LaZn3PbSi (P63/mmc) was studied in revTPSS (remark: doubtful: it includes the strain energy of another functional's geometry), where its excess enthalpy over a mechanical mixture of P6/mmm LaZn3Si2 and P6/mmm LaZn3Pb2 equals 71.00 meV/atom.